First-principles data

Fe9 La1 Si4 (I4/mcm, tetragonal) by r2SCAN => D<sub>calc</sub> 6.61 g/cm3, decomposition energy (negative if stable) 33 meV atom⁻¹, cohesive energy 4.90 eV atom⁻¹, Fermi-level density of states 0.67 per eV per atom